Calculated properties

orthorhombic InCuY2Se4 (space group Cmcm); HSE06 hybrid DFT; calculated E_g (direct): 1.52 eV; calculated band gap in the presence of spin-orbit coupling: 1.05 eV
tetragonal ReAcK2N4 (space group I-4); HSE06 hybrid DFT; calculated E_g (direct): 2.85 eV; calculated band gap in the presence of spin-orbit coupling: 2.68 eV; calculated minimum direct band gap with spin-orbit coupling: 2.68 eV